First-principles data

Formula	Space group	Theory	ΔHf [eV per atom]
Sc2TlK3O6	#12	DFT-r2SCAN	-2.4
CaPd2Bi2	P21/m	DFT-r2SCAN	-0.6
ZnCu3Zr2	#194	DFT-r2SCAN	-0.2
C11H9F2N5OS	#2	r2SCAN+rVV10	-0.2